Calculated properties

At the optB86b-vdW level, MoW2TaS8 (space group Pmm2) shows a density of states N(E) averaged over approximately EF ± 0.4 eV of 0.214 states/eV per atom.